DFT results

Q: What does r²SCAN+rVV10 give for the (221) facet of cesium bismuth telluride (Cs₃BiTe₃) (P2₁3) (remark: perhaps lowered by a distortion)?
A: The surface energy is 0.27 J/m2.

Q: What does r²SCAN+rVV10 give for sodium vanadium oxide (Na₃V₅O₁₄) (P1̄)?
A: The net magnetic moment is 0.00 μB/atom.

Task: estimate the r²SCAN+rVV10 result for Ga₂GeAs₂ (R3m).
Answer: net magnetic moment 0.00 μB/atom

Q: What does r²SCAN+rVV10 with the gap of HSE06, with independent particles give for tantalum iridium silicide (TaIrSi) (F4̄3m)?
A: The film's extinction coefficient k at 365 nm is 2.02 and the film's refractive index n at 365 nm is 5.02.